1. one CH4 molecule on free-standing monolayer h-BN with a ten-atom hole (two fused rings) whose 8 rim atoms each carry one H, the relaxed defect's two sides differ, and one is called the upper: RPBE-D3(0) on r2SCAN+rVV10 geometries (remark: r2SCAN+rVV10 missed its lab check on the few such cases measured; partly strain, at r2SCAN+rVV10's lattice constant) barrier to pass through the sheet from its deepest physisorption well 0.28 eV